{"formula": "monoclinic Si5S6", "sg": "C2/m, no. 12", "case": "ε_[100] = +1.6%, uniaxial", "xc": "AM05", "DOS within ~0.4 eV of EF [states/eV per atom]": 0.302}
{"formula": "SiTe2", "sg": "Pa-3", "case": "+0.8% uniaxial strain along [111]", "xc": "HISS", "DOS within ~0.4 eV of EF [states/eV per atom]": 0.438}
{"formula": "monoclinic Nb5CrN6", "sg": "C2/m, no. 12", "xc": "DFT (PBEsol)", "remark": "not the ground state", "DOS within ~0.4 eV of EF [states/eV per atom]": 0.505, "DOS spin polarization near EF [%]": 15.41, "highest spin moment of any atom [μ_B]": 2.199}
{"formula": "monoclinic Sc6AsP4Bi", "sg": "C2/m, no. 12", "xc": "MGGAC", "DOS within ~0.4 eV of EF [states/eV per atom]": 0.120}